Calculated properties

non-crystalline In-Ga oxide of metal composition In:Ga = 1:2, quenched structure 1, no defects by r²SCAN ΔSCF (remark: such values missed their lab check; a learned potential made the glass) -> change in the mean O 1s − In 3d binding energy difference relative to crystalline In2O3 0.13 eV, change in mean [BE(O 1s) − BE(Ga 2p)] vs. crystalline β-Ga2O3 -0.31 eV